When Ba4SnTe3S12 (#6) is calculated with r²SCAN, the mean electron effective mass is 0.81 m_e.
We ran HSE on Rb3TaSe2Po2 (#42) and found that its mean electron effective mass is 0.91 m_e.
We ran GGA-PBEsol on Ga2GeSe (I-42d) and found that its mean electron effective mass is 0.02 m_e.
When KAg2VO4 (#121) is calculated with LAK, the mean electron effective mass is 0.97 m_e.
When In5GaPAs5 (#8) is calculated with r²SCAN (remark: doubtful: the gap is so narrow that the bands may be inverted), the mean electron effective mass is 0.02 m_e.
We ran N12 on CsAu2P (Cmcm) (remark: doubtful) and found that its mean electron effective mass is 0.23 m_e.
We ran LDA+U on a 2D form of CrGe2F6 (#2) (1 layer) (remark: doubtful) and found that its mean electron effective mass is 2.79 m_e.
We ran GGA-PBEsol on Ba3SrCa4Sn4 (#6) (remark: doubtful: the gap is so narrow that the bands may be inverted) and found that its mean electron effective mass is 0.16 m_e.
We ran TASK on AlGeO3 (#162) and found that its mean electron effective mass is 0.48 m_e.
We ran r²SCAN on Al5InGa6O18 (#1) and found that its mean electron effective mass is 0.44 m_e.
When Ba2SO5 (#5) is calculated with r²SCAN (remark: doubtful: two programs disagree under PBEsol), the mean electron effective mass is 1.34 m_e.
We ran TASK on RbKBa4Bi2O10 (#12) and found that its mean electron effective mass is 1.18 m_e.
We ran r²SCAN on Al4B2N2As3P (#1) and found that its mean electron effective mass is 0.38 m_e.
When Cu2InAlTe4 (#82) is calculated with r²SCAN-L, the mean electron effective mass is 0.10 m_e.
When CaMgTaN3 (#11) is calculated with BEEF-vdW, the mean electron effective mass is 0.53 m_e.
We ran GGA-PBEsol on CuGaSTe (Cc) and found that its mean electron effective mass is 0.08 m_e.
When B4P3As (#121) is calculated with GFN1-xTB (tight binding) (remark: doubtful), the mean electron effective mass is 0.45 m_e.
When Mg4BiSbP2O12 (Amm2) is calculated with GGA-PBEsol, the mean electron effective mass is 0.81 m_e.
When SrCuO4 (#2) is calculated with LDA+U (remark: doubtful), the mean electron effective mass is 1.52 m_e.
We ran r²SCAN on CsZnInCl6 (#149) and found that its mean electron effective mass is 0.79 m_e.
When Cd8TeSe4S3 (#156) is calculated with r²SCAN, the mean electron effective mass is 0.11 m_e.
When SnZnTe2 (P63mc) is calculated with r²SCAN, the mean electron effective mass is 0.29 m_e.
We ran r²SCAN+D3(BJ) on Mg2Al2Se3Te2 (#164) and found that its mean electron effective mass is 0.32 m_e.
When wolframite-type magnesium tungstate is calculated with r²SCAN, the mean electron effective mass is 2.33 m_e.
When Be2HgZnTe4 (P3m1) is calculated with HISS (remark: doubtful), the mean electron effective mass is 0.48 m_e.
When a 2D form of In3GaTeSe3 (#6) (2 layers) is calculated with r²SCAN+D3(BJ), the mean electron effective mass is 0.16 m_e.
We ran GGA-PBEsol on Ba2SeS3 (P1) (remark: doubtful) and found that its mean electron effective mass is 0.26 m_e.
We ran GLLB-SC on PbCdSn2S4 (#6) and found that its mean electron effective mass is 0.23 m_e.
We ran GGA-PBEsol on KLuO2 (#194) and found that its mean electron effective mass is 0.39 m_e.
When ordered Na0.5Li0.5O (#63) is calculated with r²SCAN, the mean electron effective mass is 1.07 m_e.
When K6ZnCdH10 (#121) is calculated with GGA-PBEsol, the mean electron effective mass is 0.59 m_e.
When K2PbMoWO8 (#160) is calculated with GAM (remark: doubtful), the mean electron effective mass is 1.80 m_e.